| Formula | Case | Functional | Remark | In 1s XPS binding energy shift (initial-state approximation) referenced to the mean of all In sites in the defect-free film [eV] | Change in the atom's initial-state In 1s binding energy on introducing the defect [eV] |
|---|---|---|---|---|---|
| InGaZnO4 (amorphous, low density, 5.53 g/cm³) | In atom (bonded to 4 O and 1 H; to 4 O without the defect; 1.89 Å from the defect) at an O vacancy holding two H (charge 0; as two H on metals; the missing O was bonded to 1 In, 1 Ga and 1 Zn; nearest metals Zn at 2.6 Å, In at 2.6 Å, Ga at 2.7 Å, Zn at 2.9 Å and Zn at 3.2 Å) | r²SCAN | not checked against measurements; a learned potential made the glass; with the core hole its sign may differ | -0.37 | -0.62 |